When TlGa(SO4)2 [P321] is calculated with r2SCAN+U, the theoretical min. direct gap is 5.34 eV.
When scheelite-type SrZnF4 is calculated with HSE06 hybrid DFT, the theoretical min. direct gap is 7.61 eV.
We ran HSE06 hybrid DFT on Gd2ZrO5 [P2_1/c] and found that its theoretical min. direct gap is 5.48 eV.
When YMoN2 [P-1] is calculated with HSE06 hybrid DFT, the theoretical min. direct gap is 1.03 eV and the theoretical E_gap with SO coupling is 0.95 eV.
When Bi3AsTe3S3 [P1] is calculated with HSE06 hybrid DFT, the theoretical min. direct gap is 0.79 eV.
When antimony(III) selenide [Pnma] is calculated with HSE06+D3, the theoretical min. direct gap is 1.36 eV, the ρ_calc is 6.22 g/cm³ and the decomposition energy (negative if stable) is -53 meV per atom. In experiments on Sb2Se3 (Pnma), the smallest direct gap is 1.17 eV (orthorhombic, 298 K) and the density is 5.8 g/cm³ (orthorhombic).
We ran HSE06 hybrid DFT on strontium orthogermanate [I4/mmm] and found that its theoretical min. direct gap is 5.07 eV, its ρ_calc is 5.72 g/cm³ and its decomposition energy (negative if stable) is 91 meV per atom.
We ran HSE06 hybrid DFT on double perovskite neodymium magnesium titanate (remark: 4f levels left out) and found that its theoretical min. direct gap is 5.12 eV and its theoretical E_gap with SO coupling is 5.01 eV.